First-principles data

Calculations on a neutral Ga-on-In antisite (site 5 of 5) in In5Ga2As7 (P1) (28-atom cell) with LDA (remark: doubtful: the k-points may have missed a band edge, or a crossing of bands) yield a computed HOMO-LUMO gap of 0.059 eV.
With r2SCAN+D3(BJ)-ATM, we obtain for an Au substitutional on Cd (site 1 of 2) in Cd2HgSe3 (R3) (1 in every 8 substituted) a computed HOMO-LUMO gap of 0.000 eV.
With DD-r2SCANH, we obtain for an Al substitutional on Ta in wolframite-type scandium tantalate (P2/c) (1 in every 4 substituted) a computed HOMO-LUMO gap of 3.032 eV, a M_tot per cell of 2 Bohr magnetons and a max. atomic spin moment ms of 0.826 Bohr magnetons.
Calculations on a W substitutional on Se (site 1 of 3) in hafnium triselenide (HfSe3) (P2_1/m) (1 in every 24 substituted) with rev-vdW-DF2 yield a computed HOMO-LUMO gap of 0.000 eV.
With r2SCAN, we obtain for a Ru substitutional on W in tungsten trioxide (WO3) (Pbcn) (1 in every 8 substituted) a computed HOMO-LUMO gap of 0.193 eV.
With HSE06, we obtain for a Nb substitutional on Si (6-fold site) in γ-silicon nitride (Fd-3m) (4.17% Nb doping) a computed HOMO-LUMO gap of 2.154 eV, a M_tot per cell of 1 Bohr magnetons and a max. atomic spin moment ms of 0.717 Bohr magnetons.
With r2SCAN, we obtain for a Ru substitutional on Zr in orthorhombic perovskite calcium zirconate (1 in every 8 substituted) a computed HOMO-LUMO gap of 0.632 eV.
Calculations on a Bi substitutional on Sb (site 1 of 2) in In7P2As2Sb3 (I-4m2) (1 in every 6 substituted) with HISS+SOC yield a computed HOMO-LUMO gap of 0.196 eV.
With r2SCAN+rVV10, we obtain for C substituting for P (site 4 of 5) in In5GaP5As (P3m1) (1 in 20) a computed HOMO-LUMO gap of 0.000 eV.
Calculations on Sn substituting for As (site 2 of 3) in In6NAs5 (Cm) (1 in 15) with HSE06 yield a computed HOMO-LUMO gap of 0.000 eV.
Calculations on CaCo2P2 (P3_221) with HLE17 yield a computed HOMO-LUMO gap of 0.000 eV.
With MS0, we obtain for Sn substituting for S in SO3 (P21/c) (1 in 8) a computed HOMO-LUMO gap of 1.974 eV.
Calculations on Be substituting for Ga in TlSe-type InGaTe2 (I4/mcm) (1 in 8) with HSE06 yield a computed HOMO-LUMO gap of 0.000 eV.
With mTASK, we obtain for Pb substituting for Al in AgZn2AlO4 (I-42m) (1 in 4) a computed HOMO-LUMO gap of 0.000 eV.
With SCAN+rVV10, we obtain for P substituting for S in Cu2ZnSnSSe3 (P1) (1 in 4) a computed HOMO-LUMO gap of 0.000 eV.
Calculations on a Rh substitutional on Ge in spinel nickel germanate (1 in every 4 substituted) with HSE06 yield a computed HOMO-LUMO gap of 1.396 eV, a M_tot per cell of 15 Bohr magnetons and a max. atomic spin moment ms of 1.720 Bohr magnetons.
Calculations on S substituting for C (site 1 of 2) in 4H-SiC (P63mc) (1 in 16) with PBEsol yield a computed HOMO-LUMO gap of 0.057 eV.
With HISS, we obtain for neutral Sb on the Ga site (site 1 of 3) in In4Ga3Sb7 (Cm) (42-site supercell) a computed HOMO-LUMO gap of 0.000 eV.
With HSE06, we obtain for a neutral vacant Sb site (next to 4 Ga) in InGa5As3Sb3 (Pm) (24-site supercell) a computed HOMO-LUMO gap of 0.000 eV.
Calculations on a Pb substitutional on Al (site 1 of 7) in Al7P5Sb2 (Cm) (1 in every 21 substituted) with PBEsol yield a computed HOMO-LUMO gap of 0.000 eV.
Calculations on an As substitutional on Te (site 2 of 2) in Ge7S3Se2Te2 (P1) (1 in every 4 substituted) with HSE06 (remark: doubtful: it relaxed to a cell whose proportions differ from the given one's by over 8%) yield a computed HOMO-LUMO gap of 0.000 eV.
Calculations on Cd3S2Te (P63mc) with LDA yield a computed HOMO-LUMO gap of 0.000 eV.
With M08-HX, we obtain for Rb2FeSe2O6 (R-3m) a computed HOMO-LUMO gap of 7.364 eV and a max. atomic spin moment ms of 3.763 Bohr magnetons.
Calculations on a Ge substitutional on Te in rock salt tin telluride (Fm-3m) (1 in every 16 substituted) with HSE06 yield a computed HOMO-LUMO gap of 0.000 eV.